Cs2La2ZnCdS6 (space group Amm2) / DFT-LDA / calculated energy gap: 2.42 eV
NbInO4 (space group F-43m, cubic), on the lattice of YNbO4 / r2SCAN+D3(BJ) / calculated energy gap: 4.50 eV
BiCdS2I (space group C2/m, monoclinic), on the lattice of MgBiS2I / DD-r2SCANH / calculated energy gap: 2.62 eV
MgIn2GeN4 (space group I-42m) / hybrid DFT (HSE06) / calculated energy gap: 1.96 eV
NaTe (space group R3m, rhombohedral) / hybrid DFT (HSE06) / calculated energy gap: 0.91 eV
Zn2La2AsSbO2 (space group P4mm, tetragonal) / hybrid DFT (HSE06) / calculated energy gap: 0.90 eV
AgCuCa10 (space group I4/mmm, tetragonal), -1.2% biaxial strain in the (110) plane / HISS / calculated energy gap: 0.00 eV
Au2B (space group P63/mmc), on the lattice of Pt2B / hybrid DFT (HSE06) / calculated energy gap: 0.00 eV
Au2KCsF8 (space group Imm2, orthorhombic), on the lattice of CsRbAu2F8 / hybrid DFT (HSE06) / calculated energy gap: 4.86 eV
CaMgZnWO6 (space group R3) / DD-r2SCANH / calculated energy gap: 5.56 eV
K2PdH6 (space group Fm-3m), on the lattice of Rb2PdH6 / r2SCAN+D3(BJ)-ATM / calculated energy gap: 3.87 eV
CuSi2P3 (space group Cm) / TM / calculated energy gap: 0.00 eV
Tm2In (space group P63/mmc), at 4 GPa / hybrid DFT (HSE06) / calculated energy gap: 0.00 eV
PbInTe (space group C2/m, monoclinic) / hybrid DFT (HSE06) / calculated energy gap: 0.00 eV
ScLi2BS4 (space group I-4, tetragonal) / hybrid DFT (HSE06) / calculated energy gap: 3.44 eV
GeZr2TiO8 (space group Cmm2, orthorhombic) / B3PW91 / calculated energy gap: 4.12 eV